C₁₄H₉Cl₂NO (space group P2₁)
functional: r2SCAN+rVV10
mean Bader charge (C): 0.17 e
mean Bader charge (H): 0.08 e
mean Bader charge (O): -1.23 e
mean Bader charge (N): -1.33 e
mean Bader charge (Cl): -0.22 e

CrNb₂Te₄ (space group C2/m)
functional: DFT (r2SCAN)
states at the Fermi level per eV per atom of its element (Cr 3d): 0.21
states at the Fermi level per eV per atom of its element (Nb 4d): 0.64
states at the Fermi level per eV per atom of its element (Te 5s): 0.008
states at the Fermi level per eV per atom of its element (Te 5p): 0.13

La₂O₉Ti₃ (space group C2/m)
functional: DFT (r2SCAN)
distance to the next valence band: 0.00 eV

Ag₃NaSe₄V (space group P-43m)
functional: r2SCAN+rVV10
magnetisation: 0.049 T
spin polarisation at Fermi level: 100 %